Task: estimate the PBEsol+D3 result for MgHg2ZnTe4 [R3m] (R3m ordering, 30% unlike pairs) (remark: doubtful: it includes the strain energy of another functional's geometry).
Answer: relative energy vs. the R3m ordering with 40% heteroatomic pairs -1.142 meV per atom